| formula | case | method | remark | Hf 4f7/2 binding energy shift relative to the substrate peak [eV] | final-state contribution to the Hf 4f7/2 core-level shift relative to the substrate peak [eV] |
|---|---|---|---|---|---|
| monoclinic HfO2(-111) hydroxylated to 2.3 bridged and 2.3 terminal OH groups/nm² | surface Hf atom (bonded to 6 O and H; 1.7 Å below the adsorbate-free surface's top heavy atom) beside intact adsorbed Hf(NEt2)4, coverage 0.57 per nm² | r2SCAN ΔSCF on r2SCAN+rVV10 geometries | its lab check passed, but had no case like this; at best metastable, as a reacted form is lower; less sure, as electrons probably drifted into a level that the hole pulls down; less sure for a transition metal in a compound | 0.03 | -0.11 |